First-principles data

monoclinic Bi4Te3SSe2 (No. 6), -3% axial strain along [001] at fixed cross-section | PBE+D3(BJ) | mean NN distance: 2.907 angstrom | d_min(Bi–first shell): 2.736 angstrom | distance from Bi to its farthest first-shell neighbor: 3.247 angstrom
NaSn3 (Pm-3m), +2.4% uniaxial strain along [001], other dimensions held | DFT (PBEsol) | mean NN distance: 3.308 angstrom | d_min(Na–first shell): 3.308 angstrom | distance from Na to its farthest first-shell neighbor: 3.348 angstrom
tetragonal SnTiBa2O6 (No. 123), at the lattice parameters of Sr2TiSnO6 | DFT-LDA | mean NN distance: 2.106 angstrom | avg. NN distance at the Ba site (12 neighbors): 2.789 angstrom
GeSSe, sheet, on the lattice of SnSSe | DFT-LDA | mean NN distance: 2.484 angstrom | height difference Δz between the highest and lowest atoms: 2.890 angstrom | avg. NN distance at the Ge site (6 neighbors): 2.535 angstrom
Hf3Ru2CoAs3 (Amm2), +1.5% biaxial strain in the (001) plane, other dimensions held | DFT (PBE) | mean NN distance: 2.559 angstrom | d_min(Ru–first shell): 2.529 angstrom | distance from Ru to its farthest first-shell neighbor: 3.078 angstrom
SnSi7 (P-43m), on the lattice of GeSi7 | DFT (PBE) | mean NN distance: 2.364 angstrom | avg. NN distance at the Sn site (4 neighbors): 2.502 angstrom
WTe2, sheet | DFT (PBEsol) | mean NN distance: 2.708 angstrom | height difference Δz between the highest and lowest atoms: 3.620 angstrom | a-axis length: 3.489 angstrom | avg. NN distance at the Te site (3 neighbors): 2.708 angstrom
orthorhombic PbTiBa2O6 (No. 38), under +4.5% shear between [001] and [010] | DFT (PBEsol) | mean NN distance: 2.121 angstrom | d_min(Pb–first shell): 2.061 angstrom | distance from Pb to its farthest first-shell neighbor: 2.183 angstrom
rhombohedral ZnSiN2 (No. 160), +3% biaxial (10-10) strain at constant perpendicular cell length | DFT (PBEsol) | mean NN distance: 1.799 angstrom | d_min(N–first shell): 1.678 angstrom | distance from N to its farthest first-shell neighbor: 2.196 angstrom
orthorhombic Zr2Hf3CN4 (No. 71), +3.6% biaxial (001) strain at constant perpendicular cell length | DFT (PBEsol) | mean NN distance: 2.305 angstrom | d_min(Zr–first shell): 2.325 angstrom | distance from Zr to its farthest first-shell neighbor: 2.350 angstrom
trigonal PbCd5Se6 (No. 164), at the lattice parameters of Cd5HgSe6 | DFT (PBEsol) | mean NN distance: 2.795 angstrom | avg. NN distance at the Pb site (6 neighbors): 2.967 angstrom
FeNiB2 (Amm2), +2.4% uniaxial strain along [010], other dimensions held | DFT-LDA | mean NN distance: 1.942 angstrom | d_min(B–first shell): 1.822 angstrom | distance from B to its farthest first-shell neighbor: 2.133 angstrom